Calculated properties

Calculations on Al2S3 (R-3c) with DFT (r2SCAN) yield an E_f of -1.21 eV/atom. As measured, Al2S3 (P61) has a formation enthalpy of -1.5 eV/atom (298 K, combustion microbomb calorimetry).
Calculations on the MnFe4 (010) surface (Fmmm) with DFT (r2SCAN) yield a surface energy γ of 2.06 J/m^2.
Calculations on the (011) surface of YAu3Ga2 (Pnma) with DFT (r2SCAN) yield a surface energy γ of 1.00 J/m^2.
With DFT (r2SCAN), we obtain for the Ca2Al3Si (20-25) surface (R-3m) a work function Φ of 3.24 eV.
With r2SCAN+rVV10, we obtain for the Ca3SbP (310) surface (Pm-3m) (remark: perhaps lowered by a distortion) a surface energy γ of 0.61 J/m^2.
With r2SCAN+rVV10, we obtain for Ge2TeSe (Pm) an elastic shear modulus of 24.9 GPa and an elastic modulus (E) of 61 GPa.
Calculations on Ra2GeS4 (Pnma) with r2SCAN+rVV10 yield a density ρ of 5.49 g/cm3, an energy relative to competing phases of -30 meV/atom and a cohesive energy of 4.50 eV/atom.
Calculations on Tc2FeB2 (P4/mbm) with DFT (r2SCAN) yield a largest site-resolved magnetic moment of 2.86 Bohr magnetons, a spontaneous magnetization of 0.00 T, an abs(P(EF)) of 0.00 % and an energy of the lowest non-ferromagnetic order relative to the ferromagnetic state of -81 meV per magnetic atom.